Calculated properties

We ran DFT-PBEsol on orthorhombic ordered Mg0.25Cd0.5Zn0.25O in Cmmm, #65 and found that its Voigt–Reuss–Hill shear modulus is 48.58 GPa, its VRH-averaged elastic modulus E is 130.0 GPa, its Hill-averaged Poisson ratio is 0.338, its polycrystalline longitudinal sound velocity is 5.452 km/s, its transverse acoustic velocity vT in polycrystalline form is 2.696 km/s and its Debye temperature from elastic wave velocities is 396.3 K.
We ran PET-MAD-S 1.6+D3(BJ) (machine-learned potential) on Sb4SeTe5 in R3m and found that its Voigt–Reuss–Hill shear modulus is 19.74 GPa, its VRH-averaged elastic modulus E is 49.61 GPa, its elastic modulus C11 is 66.36 GPa, its elastic modulus C12 is 19.82 GPa, its elastic modulus C13 is 22.51 GPa and its elastic modulus C33 is 46.60 GPa.
When orthorhombic Au6Ag5Cu in Immm, #71 is calculated with PET-OMAD-S (machine-learned potential), the Voigt–Reuss–Hill shear modulus is 35.80 GPa, the VRH-averaged elastic modulus E is 98.97 GPa, the Hill-averaged Poisson ratio is 0.382, the polycrystalline longitudinal sound velocity is 3.526 km/s, the transverse acoustic velocity vT in polycrystalline form is 1.540 km/s and the Debye temperature from elastic wave velocities is 203.9 K.
We ran PET-OMat-S+D3(BJ) (machine-learned potential) on Be2SnSiP4 in I-4 and found that its Voigt–Reuss–Hill shear modulus is 58.66 GPa, its VRH-averaged elastic modulus E is 142.8 GPa, its elastic modulus C11 is 142.3 GPa, its elastic modulus C12 is 54.14 GPa, its elastic modulus C13 is 56.60 GPa and its elastic modulus C33 is 138.9 GPa.